Fm-3m Al(100) on F-43m InP(100), fit 2 by r2SCAN+rVV10 → minimum interfacial distance 2.32 Å
P4/mmm TiAl(001)/Ia-3 Y2O3(110) junction by r2SCAN+rVV10 → minimum interfacial distance 1.88 Å, interfacial dipole energy 3.19 eV
P4/mmm TiAl(001)/Pnnm FeAs2(101) junction by r2SCAN+rVV10 → minimum interfacial distance 2.37 Å, interfacial dipole energy 0.0346 eV
Fd-3m PrMg2(110)/C2/m BiSe2(100) junction by r2SCAN+rVV10 → minimum interfacial distance 2.50 Å
Fm-3m ZrN(100)/F-43m BP(100) junction by r2SCAN+rVV10 → minimum interfacial distance 1.54 Å, interfacial dipole energy -2.57 eV
Pm-3n V3Sb(100)/Fm-3m TbN(100) junction by r2SCAN+rVV10 → minimum interfacial distance 1.85 Å, interfacial dipole energy 0.962 eV
Pm-3m MgAu(110)/P6_3/mmc WSe2(0001) junction by r2SCAN+rVV10 → minimum interfacial distance 2.87 Å, interfacial dipole energy -0.0159 eV
Fm-3m LaTe(100)/P4_2/mnm MgF2(100) junction by r2SCAN+rVV10 → minimum interfacial distance 2.52 Å, interfacial dipole energy -0.335 eV
I4/mcm Ir3Si(001)/R-3m Sb2Te3(0001) junction by r2SCAN+rVV10 → minimum interfacial distance 2.59 Å, interfacial dipole energy 0.902 eV
R-3m Bi4Se3(0001)/R-3c CaCO3(0001) junction by r2SCAN+rVV10 → minimum interfacial distance 2.90 Å, interfacial dipole energy 0.246 eV
R32 Ni3S2(10-11)/Fm-3m Li2O(111) junction by r2SCAN+rVV10 → minimum interfacial distance 2.08 Å, interfacial dipole energy 2.03 eV
Pm-3m NbIr3(110)/Pa-3 MgSe2(110) junction, fit 2 by r2SCAN+rVV10 → minimum interfacial distance 2.45 Å, interfacial dipole energy 0.0110 eV
P4_2/mnm MoO2(101)/R-3m Sr3V2O8(01-12) junction, fit 3 by r2SCAN+rVV10 → minimum interfacial distance 1.93 Å, interfacial dipole energy 0.449 eV
Cmcm Gd3NbO7(100) on F-43m ZnTe(110) by r2SCAN+rVV10 → minimum interfacial distance 1.94 Å
Fm-3m Ca(110)/C2/m Al2O3(100) junction by r2SCAN+rVV10 → minimum interfacial distance 2.47 Å, interfacial dipole energy 0.581 eV
R-3m LiPb(10-11)/C2/c Bi2Se3O10(11-1) junction by r2SCAN+rVV10 → minimum interfacial distance 1.88 Å, interfacial dipole energy -1.12 eV
Pm-3m ScPd3(100)/C2/c Rb2PaF7(11-1) junction by r2SCAN+rVV10 → minimum interfacial distance 2.04 Å, interfacial dipole energy 0.618 eV
P6_222 CrSi2(10-10)/Fm-3m KCl(110) junction by r2SCAN+rVV10 → minimum interfacial distance 2.32 Å
Cmc2_1 SrBi2Ta2O9(100)/F-43m GaP(100) junction by r2SCAN+rVV10 → minimum interfacial distance 1.95 Å, interfacial dipole energy -0.520 eV
P6_3/mmc Nb2AlC(0001)/Fm-3m LiF(100) junction, fit 2 by r2SCAN+rVV10 → minimum interfacial distance 2.50 Å, interfacial dipole energy 2.85 eV
Pm-3m NdZn(100)/Pmc2_1 ScAlN2(010) [wurtzite (10-10)] junction by r2SCAN+rVV10 → minimum interfacial distance 1.95 Å, interfacial dipole energy 1.94 eV
P-6m2 NbN(10-11)/Pnma Sb2S3(100) junction by r2SCAN+rVV10 → minimum interfacial distance 2.35 Å, interfacial dipole energy -0.102 eV
Im-3m Na(100)/I4mm Pb2ZrTiO6(110) [perovskite (100)] junction by r2SCAN+rVV10 → minimum interfacial distance 2.38 Å, interfacial dipole energy 0.279 eV
P-4m2 Si3Ge(110) [diamond structure (100)]/Fd-3m Si(100) junction, fit 2 by r2SCAN+rVV10 → minimum interfacial distance 2.26 Å
Im-3m Mo(110)/P6_3/mmc YCuO2(10-10) junction by r2SCAN+rVV10 → minimum interfacial distance 2.11 Å, interfacial dipole energy 1.25 eV
Pm-3n W(110)/P-4m2 AlInAs2(100) [zincblende (110)] junction by r2SCAN+rVV10 → minimum interfacial distance 2.56 Å, interfacial dipole energy -0.408 eV
Pm-3m HoRh(100)/Pmn2_1 AgCd2GaS4(100) junction by r2SCAN+rVV10 → minimum interfacial distance 2.57 Å, interfacial dipole energy -1.02 eV
P6_322 Ni3N(0001)/R-3m Bi2Te3(0001) junction by r2SCAN+rVV10 → minimum interfacial distance 2.54 Å, interfacial dipole energy 1.10 eV
I4/mcm CuAl2(101) on P42/mnm Bi2MgO6(100) by r2SCAN+rVV10 → minimum interfacial distance 1.73 Å, interfacial dipole energy -0.178 eV
Pmmn Cu3Ge(100)/P4_2/mnm TiO2(101) junction by r2SCAN+rVV10 → minimum interfacial distance 1.96 Å, interfacial dipole energy 0.171 eV
P-62m Pd2Si(11-21)/P3_121 GaPO4(10-10) junction by r2SCAN+rVV10 → minimum interfacial distance 1.72 Å, interfacial dipole energy -0.312 eV
P-6m2 WC(10-10)/P-4m2 AlInAs2(001) [zincblende (100)] junction, fit 3 by r2SCAN+rVV10 → minimum interfacial distance 2.44 Å, interfacial dipole energy 0.559 eV